Simulation summary

With GGA-PBEsol, we obtain for a (1 0 0)-oriented In₂AuPd₈ surface (#12) (film 13.4 angstroms in thickness) a surface energy of 1.60 J m⁻².

With HSE06, we obtain for a (0 1 0)-oriented WYO₄ surface (#65) (film 13.8 angstroms in thickness) (remark: doubtful: it includes the strain energy of another functional's geometry) a surface energy of 0.60 J m⁻².

Calculations on a (1 0 0)-oriented WSi₂C₃ surface (#44) (film 9.1 angstroms in thickness) with r2SCAN+SOC yield a surface energy of 1.96 J m⁻².

With rMS-RPBEl, we obtain for a (11-20)-oriented BiSrBaAt surface (#160) (film 10.0 angstroms in thickness) (remark: doubtful: it includes the strain energy of another functional's geometry) a surface energy of 0.39 J m⁻².

Calculations on the (110) surface of Y3ScAg2 (P4/mmm) (7.5 Å film) with HSE06 (remark: doubtful: it includes the strain energy of another functional's geometry) yield a surface energy of 1.03 J m⁻².

With PET-OMat-S (machine-learned potential), we obtain for a (1 0 1)-oriented GaPtZr₄ surface (#124) (film 4.2 angstroms in thickness) a surface energy of 1.65 J m⁻².

Calculations on a (0 1 0)-oriented InScYN₃ surface (#59) (film 7.1 angstroms in thickness) with GGA-PBEsol yield a surface energy of 1.01 J m⁻².

Calculations on a (1 1 1)-oriented Co₆Ta₂B surface (#225) (film 8.5 angstroms in thickness) with GGA-PBEsol yield a surface energy of 2.90 J m⁻².

With AM05, we obtain for a (0 1 0)-oriented BiCuBaSe₃ surface (#11) (film 10.4 angstroms in thickness) (remark: doubtful: it includes the strain energy of another functional's geometry) a surface energy of 0.56 J m⁻².

With HSE06, we obtain for the (110) surface of Nb5Mo4Ru (P4/mmm) (9.0 Å film) (remark: doubtful: it includes the strain energy of another functional's geometry) a surface energy of 2.86 J m⁻².

Calculations on a (11-20)-oriented InAuPd₂Sc₄ surface (#166) (film 9.5 angstroms in thickness) with HSE06 (remark: doubtful: it includes the strain energy of another functional's geometry) yield a surface energy of 1.15 J m⁻².

Calculations on the (100) surface of BeHgS2 (Pmn21) (3.7 Å film) with LDA (remark: doubtful: it includes the strain energy of another functional's geometry) yield a surface energy of 0.52 J m⁻².